DFT results

CaH2 [Fm-3m] by SCAN+rVV10 => ΔEf -0.7 eV/atom; vs expt.: CaH2 (orthorhombic, Pnma): formation enthalpy = -181.5 kJ/mol, or -0.627 eV/atom
Nb2MoO8 [P1], +0.8% biaxial strain in the (001) plane by LDA => calculated energy band gap 1.6 eV